ZnInGaO4 (indium gallium zinc oxide) in R3m, rhombohedral, substitutional vanadium impurity at the In site, ordered cell, q = +2, no phonon-electron scattering, isotropic average by HSE06 (partly with r2SCAN force constants) + T-matrix and Boltzmann transport (remark: the same calculation in r2SCAN missed its lab check on dopants that give free carriers; the defect's scattering is probably a little low; the change in the bonds probably reaches beyond the atoms calculated; the real, disordered material conducts heat much less well) => defect concentration nd that lowers κL by 10% at 300 K 2.1e+19 cm^-3, defect concentration nd that lowers κL by 50% at 300 K 4.2e+20 cm^-3
hexagonal gallium nitride, point defect Ta_{Ga}, defects of charge +2, no scattering by free electrons or holes, mean over crystal directions by r2SCAN + T-matrix and Boltzmann transport (remark: this method missed its lab check on dopants that give free carriers; the defect's scattering is probably a little low) => defect concentration nd that lowers κL by 10% at 300 K 4.8e+18 cm^-3, defect concentration nd that lowers κL by 50% at 300 K 6.5e+19 cm^-3
diamond-cubic Ge in Fd-3m, Pt on Ge's site, neutral by HSE06 (partly with r2SCAN force constants) + T-matrix and Boltzmann transport (remark: the same calculation in r2SCAN missed its lab check; rough, as its electronic state depends on the k-points; rough, as an atom is too loosely held to be harmonic; the force constants are rough) => defect concentration nd that lowers κL by 10% at 300 K 5.1e+17 cm^-3, defect concentration nd that lowers κL by 50% at 300 K 1.9e+19 cm^-3
zinc-blende GaP in F-43m, vacancy on P's site, charge +1, no free-carrier scattering by HSE06 (partly with r2SCAN force constants) + T-matrix and Boltzmann transport (remark: the same calculation in r2SCAN missed its lab check on dopants that give free carriers; the defect's scattering is probably a little low; a lower structure may have been missed; this charge state may not be the stable one; rough, as an atom is too loosely held to be harmonic) => defect concentration nd that lowers κL by 10% at 300 K 5.9e+17 cm^-3, defect concentration nd that lowers κL by 50% at 300 K 1.1e+19 cm^-3
diamond cubic silicon, point defect Te_{Si}, +1 charge state with 1 unpaired e⁻, excluding scattering by free carriers by PBEsol (partly with r2SCAN force constants) + T-matrix and Boltzmann transport (remark: the same calculation in r2SCAN missed its lab check on dopants that give free carriers; leaves out scattering by the defect's spin or reorientation; from a small supercell, whose images affect the defect strongly; sensitive to a small gap between the defect's levels) => defect concentration nd that lowers κL by 10% at 300 K 2.4e+18 cm^-3, defect concentration nd that lowers κL by 50% at 300 K 5.8e+19 cm^-3
zinc-blende aluminum phosphide in F-43m, cubic, point defect N_{P}, charge state q = 0 by HSE06 (partly with r2SCAN force constants) + T-matrix and Boltzmann transport (remark: the same calculation in r2SCAN missed its lab check) => defect concentration nd that lowers κL by 10% at 300 K 1.8e+19 cm^-3, defect concentration nd that lowers κL by 50% at 300 K 3.3e+20 cm^-3
zinc-blende aluminum arsenide in F-43m, cubic, point defect Zr_{Al}, q = +1, no scattering by free electrons or holes by PBEsol (partly with r2SCAN force constants) + T-matrix and Boltzmann transport (remark: the same calculation in r2SCAN missed its lab check on dopants that give free carriers; the defect's scattering is probably a little low) => defect concentration nd that lowers κL by 10% at 300 K 2.5e+18 cm^-3, defect concentration nd that lowers κL by 50% at 300 K 4.5e+19 cm^-3
2H-aluminum nitride, point defect Cr_{Al}, q = +1, 2 unpaired e⁻, directional avg., excl. free-carrier scattering by HSE06 (partly with r2SCAN force constants) + T-matrix and Boltzmann transport (remark: the same calculation in r2SCAN missed its lab check on dopants that give free carriers; the defect's scattering is probably a little low; leaves out scattering by the defect's spin or reorientation) => defect concentration nd that lowers κL by 10% at 300 K 1.3e+19 cm^-3, defect concentration nd that lowers κL by 50% at 300 K 2.1e+20 cm^-3